DFT results

[MACE-MPA-0 (machine-learned potential)] calcium strontium orthosilicate (SrCaSiO4) (space group Cmcm, no. 63) (remark: without LO-TO splitting): highest phonon wavenumber at q = 0 (without LO–TO splitting) = 779 1/cm
[DFT (r2SCAN)] titanium monosilicide (TiSi) (space group Cmmm, no. 65), +1% axial strain in the [001] direction (remark: without LO-TO splitting): highest phonon wavenumber at q = 0 (without LO–TO splitting) = 358 1/cm
[hybrid DFT (HSE06)] Cu3 Ta1 (space group P63/mmc, no. 194) (remark: without LO-TO splitting): highest phonon wavenumber at q = 0 (without LO–TO splitting) = 226 1/cm
[rVV10] C4H3Cl2NS (space group P21/c, no. 14), at 1.5 GPa (remark: without LO-TO splitting): highest phonon wavenumber at q = 0 (without LO–TO splitting) = 3167 1/cm
[DFT (PBEsol)] Ca2Rh2Zn (space group Immm) (remark: without LO-TO splitting): highest phonon wavenumber at q = 0 (without LO–TO splitting) = 238 1/cm
[rVV10] Pt2 S3 Se3 Ti1 (space group P3m1, no. 156) (remark: without LO-TO splitting): highest phonon wavenumber at q = 0 (without LO–TO splitting) = 313 1/cm
[SevenNet-l3i5 (machine-learned potential)] Ba3 Fe2 O9 Pb1 (space group P-3m1, no. 164) (remark: not the ground state; without LO-TO splitting): highest phonon wavenumber at q = 0 (without LO–TO splitting) = 507 1/cm
[hybrid DFT (HSE06)] La1 Pb1 Ru1 Si1 (space group P21/m, no. 11) (remark: without LO-TO splitting): highest phonon wavenumber at q = 0 (without LO–TO splitting) = 394 1/cm
[PET-OMAD-S (machine-learned potential)] Ag2 Ge1 Sn3 Te6 (space group C2/m, no. 12) (remark: without LO-TO splitting): highest phonon wavenumber at q = 0 (without LO–TO splitting) = 142 1/cm
[MACE-MPA-0+D3(BJ) (machine-learned potential)] Ac2 Br1 I1 Lu4 O8 (space group I4/mmm, no. 139) (remark: without LO-TO splitting): highest phonon wavenumber at q = 0 (without LO–TO splitting) = 635 1/cm
[HSE06+D3(BJ)] C12H4Br4O2 (space group P21/c, no. 14), at 4 GPa (remark: without LO-TO splitting): highest phonon wavenumber at q = 0 (without LO–TO splitting) = 3261 1/cm
[PET-OMat-S (machine-learned potential)] Fe1 N1 Sc3 (space group Pm-3m, no. 221) (remark: without LO-TO splitting): highest phonon wavenumber at q = 0 (without LO–TO splitting) = 458 1/cm
[PET-OMat-S (machine-learned potential)] Sr2Pt3Sb4 (space group P-4m2) (remark: without LO-TO splitting): highest phonon wavenumber at q = 0 (without LO–TO splitting) = 178 1/cm
[hybrid DFT (HSE06)] WGaI6 (space group F-43m) (remark: without LO-TO splitting): highest phonon wavenumber at q = 0 (without LO–TO splitting) = 173 1/cm
[DFT (PBEsol)] Sc4Bi3S (space group Cmmm) (remark: without LO-TO splitting): highest phonon wavenumber at q = 0 (without LO–TO splitting) = 252 1/cm
[DFT (PBEsol)] As1 Mg2 P3 Pb2 (space group C2, no. 5) (remark: without LO-TO splitting): highest phonon wavenumber at q = 0 (without LO–TO splitting) = 351 1/cm